r²SCAN run on In₅AlAs₂Sb₄ (P3m1), same cell size and shape as Ga₅AlAs₂Sb₄ (remark: without LO-TO splitting) finished: highest phonon wavenumber at q = 0 (without LO–TO splitting) = 377 cm⁻¹
PET-MAD-S 1.6 (machine-learned potential) run on HfTi₂Zn (P4/mmm) (remark: doubtful: it relaxed to a cell whose proportions differ from the given one's by over 8%) finished: volume = 18 Å3/atom
r²SCAN run on MgCdAs₄ (F222) finished: density ρ = 4.870 g/cm3, average nearest-neighbor distance = 2.528 angstrom, mean Cd–neighbor distance (4 nearest neighbors) = 2.716 angstrom, mean Mg–neighbor distance (4 nearest neighbors) = 2.676 angstrom
GGA-PBEsol run on Hf₂PdCu (P4/mmm) finished: mean density of states in a window of roughly ±0.2 eV centred on E_F = 0.896 states/eV per atom, Fermi velocity averaged over the Fermi surface = 3.443 10⁵ m/s, Hill shear modulus = 38.36 GPa, E_Hill = 106.3 GPa, elastic constant C11 = 188.8 GPa, elastic constant C12 = 141.6 GPa
GGA-PBEsol run on Pt4NbV3 (I4/mmm) finished: lowest zone-center optical phonon frequency (negative if imaginary) = 71.76 cm⁻¹
GGA-PBEsol run on NiPdO2 (I4122) finished: ΔE_f = -0.7 eV atom⁻¹
SCAN+rVV10 run on Ca3Al4Sn2 (P-62m) (remark: doubtful) finished: mean density of states in a window of roughly ±0.2 eV centred on E_F = 0.295 states/eV per atom
GGA-PBEsol run on SrCu₂Te₂ (I4/mmm), -2.4% strain applied along the [100] axis finished: energy difference ΔE with respect to the unstrained lattice = 4.131 meV/atom, longitudinal stress in uniaxial tension (+) or compression (−) = -2.313 GPa
r2SCAN+rVV10 run on Cu₂CrS₄ (I4̄2m) finished: hole effective mass m_h* harmonically averaged over directions = 0.730 m₀
HSE run on Ti₂SnC (R3m) finished: ΔE_f = -0.8 eV atom⁻¹
DFT-LDA run on TiCu2Al (P4/mmm) finished: ΔE_f = -0.2 eV atom⁻¹
rSCAN run on Al₅Sb₃Se₃ (Pmm2) (remark: doubtful: it includes the strain energy of another functional's geometry) finished: ΔE_f = -0.6 eV atom⁻¹
PBEsol on HSE06 bands + SOC run on PbZnSSe (P3m1) finished: orientation-averaged electron mobility at room temperature = 161.2 cm2/V·s, μ_e,ab (300 K) = 201.9 cm2/V·s, μ_n (∥ c, T = 300 K) = 79.63 cm2/V·s, hole mobility μ_h at room temperature (averaged over directions) = 30.71 cm2/V·s, hole mobility perpendicular to the c axis at room temperature = 20.50 cm2/V·s, μ_h (∥ c, 300 K) = 51.14 cm2/V·s
MACE-MPA-0 (machine-learned potential) run on Zr2Ta3Ir (R-3m) finished: Hill shear modulus = 61.72 GPa, E_Hill = 163.8 GPa, elastic constant C11 = 232.3 GPa, elastic constant C12 = 100.5 GPa, elastic constant C13 = 126.2 GPa, elastic constant C33 = 261.2 GPa
HSE run on CaVB₄ (P6/mmm) (remark: without LO-TO splitting) finished: highest phonon wavenumber at q = 0 (without LO–TO splitting) = 843 cm⁻¹
DFT-LDA run on La₂Ag₂ZnHgGa₄ (C222) finished: mean density of states in a window of roughly ±0.4 eV centred on E_F = 0.426 states/eV per atom